HSE06 hybrid DFT run on GaAlGe2Te2 (R3m) finished: formation energy = -0.34 eV/atom
r2SCAN meta-GGA run on C11b Zr2Cu finished: mean absorption of a small sphere in water from 700 to 1350 nm = 4.5 μm² per μm³, mean absorption of a small sphere in water from 400 to 700 nm = 13.6 μm² per μm³
r2SCAN meta-GGA run on Mg3MoN4 (I-42m) finished: net magnetic moment = 0.00 μB/atom
r2SCAN meta-GGA run on RbSbCl3F (P2_1/m) finished: formation energy = -1.76 eV/atom